DFT results

compound; symmetry; case; theory; remark; result
Hf₄PdPtNi₂Si₄; Pm, No. 6; -; PBEsol; -; bulk modulus 165 GPa
Pt₈Ag; P3̄1m, No. 162; -; rVV10; doubtful: it includes the strain energy of another functional's geometry; enthalpy of formation 0.06 eV atom⁻¹
V₆NiP; P3, No. 143; -; r2SCAN+rVV10; doubtful: it includes the strain energy of another functional's geometry; enthalpy of formation -0.42 eV atom⁻¹
Y₈Co₃IrPd₂; Pm, No. 6; -; PET-OMat-S (machine-learned potential); -; bulk modulus 75 GPa
rock salt cadmium(II) oxide; -; Gd-for-Cd substitution, 1 in every 16 substituted; LDA+U+SOC; -; "DOS within ~0.4 eV of EF 0.039 states/eV per atom; net spin magnetic moment per cell 6.952 μ_B; highest spin moment of any atom 6.806 μ_B; max. abs. orbital moment on a single atom 0.014 μ_B"
IrPtCuAl; F-43m; neutral Pt vacancy, 32-atom cell; HISS; -; DOS within ~0.4 eV of EF 0.249 states/eV per atom
Bi₂O₂Se (bismuth oxyselenide); I4/mmm, No. 139; Fe-for-Bi substitution, 1 in every 10 substituted; PBEsol; -; "net spin magnetic moment per cell 5 μ_B; highest spin moment of any atom 3.633 μ_B"
CoPd2Ni; R3m; -; r²SCAN; -; average volume per atom 13.1 A^3/atom